Computed values

According to DFT (PBEsol), a (010)-oriented RaMg₂S₃ surface [Immm] (5.2 Å film) has a surface energy γ of 0.42 J/m^2.